formula & space group & case & functional & remark & result \\
\hline
Ga dangling bond (backed by three N) with Si in place of the Ga near the interface of Al2O3 on Al0.25Ga0.75N(0001) & - & 0.8 Å into the Al$_{0.25}$Ga$_{0.75}$N from its (0001) gallium-face interface with Al$_{2}$O$_{3}$ (interface 1) & HISS & one site in one model; shallow levels aren't counted; the defect moves or rebonds away from this site; its depth differs with its charge & equilibrium trap charge state with the Fermi level at E$_{v}$ of Al$_{0.25}$Ga$_{0.75}$N 2 e; stable charge state at the CBM of Al$_{0.25}$Ga$_{0.75}$N 0.00 e \\
gaseous BH2(NHtBu) & - & name: (tert-butylamino)borane & binary-encounter-Bethe (BEB) theory on Hartree-Fock orbitals with an ωB97M-V threshold & not checked against measurements & total electron-impact ionization cross section at 70 eV 14.9 Å²; total electron-impact ionization cross section at 100 eV 14.6 Å²; total electron-impact ionization cross section at 200 eV 11.6 Å²; total electron-impact ionization cross section at 500 eV 6.81 Å²; total electron-impact ionization cross section at 1000 eV 4.13 Å² \\
HF* on I-precovered Ru(0001), 5.9 I nm⁻² & - & supercell area of 1.02 nm² & RPBE//rev-vdW-DF2 & the same calculation in rev-vdW-DF2 missed its lab check on clean surfaces & E$_{ads}$ (negative if bound) 0.04 eV; coverage-induced change in adsorption energy from the clean surface (positive if weaker) -0.01 eV \\
Pca2₁ Hf$_{0.75}$Zr$_{0.25}$O$_{2}$ with 12.5% Al on cation sites, compensated by vacancies on 3.12% of O sites & - & no applied stress, random alloy modelled by one Hf$_{21}$Zr$_{7}$Al$_{4}$O$_{62}$ SQS, single-domain, axis convention: 1 the longest axis, 3 parallel to P on the fluorite-referenced branch & DFT (PBEsol) & not checked against measurements & elastic constant C$_{44}$ 75 GPa; elastic constant C$_{55}$ 44 GPa; elastic constant C$_{66}$ 91 GPa \\
the aqueous equilibrium [SiO2F(OH)]²⁻ + HF ⇌ [SiO2F2]²⁻ + H2O & - & - & ωB97M-V/SMD//B3LYP-D4 with 12 explicit outer waters plus a DLPNO-CCSD(T) correction found without them & not checked against measurements, and ωB97M-V/SMD's mean absolute error on binding constants is 1.8 log units & common logarithm of the reaction equilibrium constant at 25 °C 5.9 \\
180° DW on (11-20) in wurtzite-type MgS & - & armchair-type inversion domain boundary, (0001) biaxial strain -3% & HSE06 on r²SCAN+rVV10 geometries & not checked against measurements; small changes of the gap are unreliable & theoretical energy band gap (of a single domain, on the supercell's k-mesh) 4.6 eV; theoretical energy band gap (with the walls, on the supercell's k-mesh) 4.7 eV; upward shift of the valence band top from its single-domain position -0.02 eV; E$_{c}$ − E$_{c}$(single domain) 0.04 eV \\
BaMg2Ge2 & I4/mmm & r2SCAN structure & HSE06 + Boltzmann transport with a constant mean free path & the same calculation in r2SCAN missed its lab check; the mean Hall coefficient's sign depends on the scattering that is assumed & apparent carrier concentration from the magnitude of the mean Hall coefficient at 295 K 5.41 ×10²² cm⁻³; 295 K Hall mobility per nm of MFP 0.163 cm²/(V s) \\
cubic zirconium trialuminide & Pm-3m & exchange of a host Al atom with a neighboring Al vacancy, jump vector (0.5, 0.5, 0) in fractional coordinates, jump length 2.89 Å & r²SCAN + a wind-force scattering model & this method missed its lab check; its sign is often wrong in transition metals & electron-wind coefficient K = Z*$_{wind}$ ρ for current along the jump (negative for a push along the electron flow) -42 μΩ cm \\
elementary step CpAl(N(CH$_{3}$)$_{2}$)2* → CpAl(N(CH$_{3}$)$_{2}$)* + N(CH$_{3}$)$_{2}$* over CoAl(110) with mixed Al/Co termination & - & - & optB88-vdW//rev-vdW-DF2 & the same calculation in rev-vdW-DF2 missed its lab check & saddle-point energy with respect to the gaseous reactant -2.52 eV \\
low-density amorphous structure of InGaZnO$_{4}$ at 4.75 grams per cubic centimetre & - & O atom (bonded to 2 Ga and 1 Zn; 3.84 Å from the defect) at interstitial H (charge +1; as a hydroxyl; nearest metals Zn at 2.4 Å, Ga at 2.5 Å, Ga at 2.6 Å, In at 2.8 Å and In at 3.0 Å) & LAK on r²SCAN geometries & such values missed their lab check; a learned potential made the glass; includes a lasting rearrangement of the glass & NQCC C_Q for ¹⁷O 4.43 MHz \\
Pca2_1 HfO$_{2}$ (001) slab in vacuum (6 cation layers) & - & polar c axis, -1.5% in-plane biaxial strain, 1 OH⁻ on the P+ face and 1 H⁺ on the P− face per 25 Å² & one-shot HSE06 on r²SCAN+rVV10 orbitals and geometries & this method missed its lab check; sensitive to the arrangement of H; the k-mesh can miss a band edge & E$_{vac}$ − E$_{VBM}$(bulk) at the positive polar surface 7.63 eV; depth of the bulk valence band maximum below the vacuum level of the negative polar face 7.97 eV \\
bare W(110) slab & - & reaction Mo(NMe2)4 → Mo(NMe2)3* + NMe2* (Mo(NMe2)4 = tetrakis(dimethylamido)molybdenum), 1.13 nm² slab cell, gas phase at 10 Pa & transition-state theory on r²SCAN+rVV10 & this method missed its lab check on sticking probabilities; a higher saddle may lie on the way; a lower, reacted state exists; other bonds change too; the adsorbed molecule has a nearly broken bond & E$_{a}$(from adsorbed state, 250 °C) in the Arrhenius rate law 0.05 eV; log10 of the frequency factor for reaction of the adsorbed molecule in s⁻¹ at 250 °C 13.0; log10 of the first-order rate constant for reaction of the adsorbed species, in s⁻¹, at 250 °C 12.5 \\
HNMe2 adsorbed on Si(111), with one H on each top Si atom & - & undissociated, 0.87 molecules/nm² & rev-vdW-DF2//r²SCAN+rVV10 & not checked against measurements & adsorption energy E$_{ads}$ (negative = exothermic) -0.27 eV \\
N on O's site in amorphous In-Zn oxide (In:Zn = 1:5) & - & at an O site originally bonded to Zn at 1.98 Å, Zn at 2.01 Å, In at 2.16 Å, In at 2.23 Å & HISS & a learned potential made the glass; not checked against measurements, and a related check on crystals missed; a single hole may be bound too weakly; one site in one model & (1+/0) thermodynamic transition level below the conduction band edge 1.00 eV; (0/1-) thermodynamic transition level below the conduction band edge 1.08 eV; (1+/0) thermodynamic transition level above the valence band edge 1.87 eV; (0/1-) thermodynamic transition level above the valence band edge 1.79 eV \\
an isolated pair of neutral Tl and Pb atoms & - & lowest electronic state found, the interaction energy over the bare nuclei's repulsion & scalar-relativistic r²SCAN & not checked against measurements; lacks spin-orbit coupling, which matters here & V(r)/[Z₁Z₂e²/(4πε₀r)] at a separation of 1.2 Å 0.00225; V(r)/[Z₁Z₂e²/(4πε₀r)] at a separation of 1.3 Å 0.00160; V(r)/[Z₁Z₂e²/(4πε₀r)] at a separation of 1.4 Å 0.00112; V(r)/[Z₁Z₂e²/(4πε₀r)] at a separation of 1.5 Å 0.000780; V(r)/[Z₁Z₂e²/(4πε₀r)] at a separation of 1.6 Å 0.000541; V(r)/[Z₁Z₂e²/(4πε₀r)] at a separation of 1.8 Å 0.000250 \\
gas-phase dissociative electron attachment e⁻ + MoOCl(NMe2) → MoCl(NMe2) + O⁻ & - & - & r²SCAN-D4//ωB97X-D3(BJ) & not checked against measurements; a ground state's spin is unsure & minimum energy thermochemically required for the reaction at 0 K 5.15 eV \\